Simulation summary

r2SCAN + spin-orbit coupling predicts that electrons in ε-bismuth oxide has a Seebeck coefficient at 300 K (doping 1e+21 per cm³) of -39 μV/K.

r2SCAN + spin-orbit coupling predicts that Zr4CoAl [P4/mcc] has an orbital moments (spins along c, Zr) of -0.006 μB and an orbital moments (spins along c, Co) of 0.025 μB.